Calculated properties

## cubic InRhTiMg [F-43m, cubic]
WC results
m_e*: 1.22 m_0

## trigonal WZrS3Te [P3m1, trigonal]
rVV10 results
elastic modulus C33: 50.16 GPa
elastic modulus C44: 8.26 GPa
Poisson's ratio from the Hill-averaged bulk and shear moduli: 0.296

## monoclinic Na3Fr2ICl4 [Cm, monoclinic]
HSE06 results
remark: doubtful: this method may have relaxed the cell to another structure than the given one
calculated band gap: 5.01 eV

## tetragonal CdAgNaGeSe4 [I-4, tetragonal], uniaxial strain ε = +1% along [100]
PBEsol results
atomic volume: 26.8 Å^3/atom

## tetragonal Pb2Ag2Ba [I4/mmm, tetragonal]
HSE12s+SOC results
electronic density of states near the Fermi level (within about 0.2 eV): 0.373 states/eV per atom

## cubic AlCuY2 [Fm-3m, cubic]
LDA results
elastic modulus C44: 44.31 GPa
Poisson's ratio from the Hill-averaged bulk and shear moduli: 0.317
v_L (polycrystal): 4.725 km/s
isotropic aggregate V_S: 2.448 km/s
Debye temperature from elastic constants: 295.0 K

## HfSn2S5Se [Cm]
r2SCAN+D3(BJ) results
shortest S–neighbor distance in the first coordination shell: 2.521 Å
d_max from S to its first coordination shell: 2.627 Å

## orthorhombic CsH2I [Pmmn, orthorhombic]
r2SCAN+D3(BJ) results
remark: doubtful
orientationally averaged effective hole mass (harmonic average): 1.735 m_0